LuNaSb₂O₆ (No. 146), on the lattice of NaLuBi2O6
functional: hybrid DFT (HSE06)
calculated band gap: 2.66 eV

sodium potassium niobate (KNaNb₂O₆) (No. 6), -0.75% biaxial strain in the (001) plane
functional: DFT (r2SCAN)
remark: without LO-TO splitting
top optical phonon: 871 cm-1

Nb-Ru compound Nb₃Ru (No. 225), at 15 GPa
functional: DFT (r2SCAN)
lattice constant a: 6.301 Å
density: 10.08 g/cm³
mean distance to the nearest neighbour: 2.729 Å
shortest distance from Nb to its first shell of neighbours: 2.729 Å
longest distance from Nb to its first shell of neighbours: 2.729 Å
change in volume: -5.947 %

scandium indium aluminum nitride ScIn₂AlN₄ (No. 65), at 4.5 GPa
functional: OFR2
volume: 11.1 Å³/atom

rock salt hafnium mononitride (No. 225)
functional: DFT (PBEsol)
electron-phonon coupling constant λ: 0.715
electrons' mean free path at 300 K: 6.031 nm

strontium niobium sulfide SrNb₂S₆ (No. 12)
functional: DFT (r2SCAN)
volume: 25.8 Å³/atom

Ga₈PAs₅Sb₂ (No. 160)
functional: PET-OMAD-S+D3(BJ) (machine-learned potential)
bulk modulus: 66 GPa

antiperovskite SnSr₃O, +1.6% uniaxial strain along [001]
functional: SCAN
energy relative to the unstrained cell: 1.881 meV/atom
uniaxial stress, positive in tension: 1.373 GPa